DFT results

r2SCAN predicts that interstitial O (O_{i}) in AlGa3P4 in P-43m, no. 215 (ordered alloy) has a distance between O and its nearest neighbor P in the 0 charge state of 1.58 Å and a distance between O and its nearest neighbor Al in the -2 charge state of 1.84 Å.